Calculated properties

ZnPbRb2I6 in R3 was studied in r²SCAN+rVV10, where its Rb 4p PDOS per atom integrated over occupied states equals 6.0, its occupied Rb 4p band centre relative to the VBM equals -10.18 eV, its Pb 6s PDOS per atom integrated over occupied states equals 2.0, its occupied Pb 6s band centre relative to the VBM equals -6.65 eV, its Pb 6p PDOS per atom integrated over occupied states equals 1.7 and its Zn 3d PDOS per atom integrated over occupied states equals 10.
Within r2SCAN, InAu2Pd5Ca2 in P4/mbm is found to have an In 5p PDOS per atom integrated over occupied states of 2.1 and a mean energy of the filled indium 5p states measured from the Fermi level of -2.89 eV.
Within r²SCAN+U, NpInBaBr6 in P-31c is found to have a Ba 5p PDOS per atom integrated over occupied states of 6.0, an occupied Ba 5p band centre relative to the VBM of -12.51 eV, an In 5s PDOS per atom integrated over occupied states of 2.0, an occupied In 5s band centre relative to the VBM of -2.51 eV, an In 5p PDOS per atom integrated over occupied states of 0.7 and a Np 6d PDOS per atom integrated over occupied states of 1.7.
ordered Ba0.5Sr2.5Bi2 in C2/m was studied in r²SCAN+rVV10, where its Ba 5p PDOS per atom integrated over occupied states equals 6.0, its mean energy of the filled barium 5p states measured from the Fermi level equals -14.51 eV, its Bi 6s PDOS per atom integrated over occupied states equals 1.8, its mean energy of the filled bismuth 6s states measured from the Fermi level equals -10.59 eV, its Bi 6p PDOS per atom integrated over occupied states equals 4.9 and its mean energy of the filled bismuth 6p states measured from the Fermi level equals -2.07 eV.
Within r2SCAN, AlGaAsP in R3m is found to have an As 4p PDOS per atom integrated over occupied states of 3.9, an occupied As 4p band centre relative to the VBM of -2.59 eV, a P 3p PDOS per atom integrated over occupied states of 3.8 and an occupied P 3p band centre relative to the VBM of -2.95 eV.
Al2Cu2NbTa in Amm2 was studied in r2SCAN, where its Ta 5d PDOS per atom integrated over occupied states equals 4.1, its mean energy of the filled tantalum 5d states measured from the Fermi level equals -1.77 eV, its Nb 4d PDOS per atom integrated over occupied states equals 4.4, its mean energy of the filled niobium 4d states measured from the Fermi level equals -1.59 eV, its Cu 3d PDOS per atom integrated over occupied states equals 9.7 and its mean energy of the filled copper 3d states measured from the Fermi level equals -3.42 eV.
orthorhombic Cu3HoBa2O7 was studied in r2SCAN, where its O 2p PDOS per atom integrated over occupied states equals 5.1 and its mean energy of the filled oxygen 2p states measured from the Fermi level equals -2.74 eV.
La3Rh2Cu4 in C2/m was studied in r2SCAN, where its La 5d PDOS per atom integrated over occupied states equals 2.2, its mean energy of the filled lanthanum 5d states measured from the Fermi level equals -2.47 eV, its La 4f PDOS per atom integrated over occupied states equals 0.2, its mean energy of the filled lanthanum 4f states measured from the Fermi level equals -2.00 eV, its Rh 4d PDOS per atom integrated over occupied states equals 8.5 and its mean energy of the filled rhodium 4d states measured from the Fermi level equals -2.20 eV.